Calculated properties

1. N3 Ti1 Zr2 (No. 190): MS0 V/N 12.2 Å^3/atom
2. Mo1 Nb1 S3 Se1 (No. 8): r2SCAN+D3(BJ) cell length a 12.39 Å, cell parameter along the b axis 3.296 Å, c 11.39 Å
3. Al3 Co4 Ti2 (No. 164), v_{Al}⁰ center (14-fold site), 36-atom cell: PBEsol average displacement of first-nearest-neighbor atoms away from the defect site -0.064 Å, displacement d_max of the most displaced host atom 0.366 Å
4. blue gold (AuIn2), Mg_{In} center, 1 in 16: HSE06 (remark: doubtful) density of states within about 0.4 eV of the Fermi energy 0.272 states/eV per atom
5. Mg2 S3 Te1 Zn2 (No. 8): PBEsol frequency of the lowest Γ-point optical mode (negative values denote imaginary frequencies) 45.10 cm⁻¹
6. MgAg8Sn2 (C2/m), (110) surface, 7.9 Å film: r2SCAN+rVV10 (remark: doubtful: it includes the strain energy of another functional's geometry) surface energy γ 1.19 J m⁻²
7. (1 0 0)-oriented Bi1 In5 Mg2 surface (No. 55), 10.2 Å film: HSE06 density of states within about 0.2 eV of the Fermi energy 0.298 states/eV per atom
8. Ir2 Rh1 (No. 71), Fe_{Rh} center, 1 in 9: r2SCAN+rVV10 density of states within about 0.4 eV of the Fermi energy 0.962 states/eV per atom, spin polarization P close to the Fermi level 5.67 %, maximum local spin moment 3.164 μ_B
9. rhodium(III) bromide (RhBr3), Te_{Br} center in a sheet, 1 in 24: HISS computed maximum gap around the Fermi energy 2.390 eV, computed occupied-unoccupied gap 2.390 eV, total spin moment per cell 1 μ_B, maximum local spin moment 0.484 μ_B
10. TiBr2I (Ama2), neutral Ti vacancy, 32-atom cell: rVV10 density of states within about 0.4 eV of the Fermi energy 0.741 states/eV per atom, spin polarization P close to the Fermi level 8.69 %, maximum local spin moment 0.352 μ_B
11. Al4 Co1 Ir2 (No. 166): r2SCAN cell length a 4.161 Å, c 19.98 Å
12. SrPd4Si (Pmma), Ba substituting for Sr, 1 in 4: PBEsol energy of substitution 0.31 eV
13. ordered HfSe1.25Te0.75 (No. 6), H_{i}⁰ center, 24-atom cell, from the pure elements: HSE06+D3(BJ) (remark: doubtful: it includes the strain energy of another functional's geometry) formation energy E_f 1.20 eV
14. La6SiGe2Se3 (C2/m): r2SCAN computed occupied-unoccupied gap 0.000 eV
15. (0001)-oriented Pd2 Se3 surface (No. 167), 5.5 Å film: PBEsol surface energy γ 0.64 J m⁻²
16. P1 Rb6 Te5 Zn3 (No. 2), close pair: PBEsol pair interaction energy (negative = attractive) -0.656 eV
17. Br2 Cl4 Cs2 Ge1 (No. 139): AM05 ΔE_f -1.51 eV/atom
18. Mo1 Ni1 P2 Sr1 (No. 119), Ni_{i}⁰ center, 25-atom cell: PBEsol density of states within about 0.4 eV of the Fermi energy 0.537 states/eV per atom
19. B1 Cu1 S2 (No. 122), Zr_{Cu} center, 1 in 10: r2SCAN+D3(BJ) (remark: doubtful: the moment doesn't fit the electron count, so bands are partly filled on this k-mesh) total spin moment per cell 2.56 μ_B, maximum local spin moment 0.948 μ_B
20. As2 B3 Sb1 (No. 119), Si_{As} center, 1 in 10: r2SCAN energy of substitution 0.58 eV
21. Ag3 Cu1 S4 Se2 Sn2 (No. 1): PBEsol (remark: doubtful: the gap is so narrow that the bands may be crossed or inverted) computed band gap 0.02 eV
22. ZrRuNiIn (F-43m): r2SCAN computed band gap 0.00 eV
23. (1 1 0)-oriented Li1 Na3 O5 W1 surface (No. 2), 8.7 Å film: r2SCAN ionization potential (IP) 5.19 eV
24. CoPdNi2 (R3m), (11-20) surface, 5.1 Å film: PBEsol surface energy γ 2.33 J m⁻²
25. Ba4Bi2S (C2/m): revTPSS computed maximum gap around the Fermi energy 0.349 eV, computed occupied-unoccupied gap 0.349 eV
26. wolframite-type gallium tantalate, Se_{Ga} center, 1 in 4: r2SCAN+rVV10 (remark: doubtful: differences from other cells or methods may come from unequal k-meshes, smearings or other settings) maximum local spin moment 0.260 μ_B
27. Mn1 Sc2 Si2 Ti1 (No. 115), Cu_{Mn} center, 1 in 4: r2SCAN (remark: doubtful) density of states within about 0.4 eV of the Fermi energy 0.606 states/eV per atom, spin polarization P close to the Fermi level -15.72 %, total spin moment per cell 1.572 μ_B, maximum local spin moment 3.121 μ_B
28. SnGeBi4Te8, Pb substituting for Bi (site 2 of 2) in a sheet, 1 in 8: r2SCAN computed maximum gap around the Fermi energy 0.841 eV, computed occupied-unoccupied gap 0.000 eV
29. MoPd12 (Im-3), (001) surface, 3.7 Å film: HSE06 computed band gap 0.00 eV
30. Ni4 Pt4 Ru4 Ta3 Ti1 (No. 71): r2SCAN density 14.95 g/cm^3, ⟨d_NN⟩ 2.640 Å, cell length a 7.387 Å, cell parameter along the b axis 7.576 Å, c 7.979 Å, average distance from Ta to its 12 nearest neighbors 2.707 Å
31. rhombohedral lithium niobate (No. 161), La_{Nb} center, 1 in 8: r2SCAN computed occupied-unoccupied gap 0.817 eV
32. (1 1 0)-oriented Hf1 Mg1 Sc2 surface (No. 123), 11.3 Å film: HSE06 (remark: doubtful: it includes the strain energy of another functional's geometry) surface energy γ 1.32 J m⁻²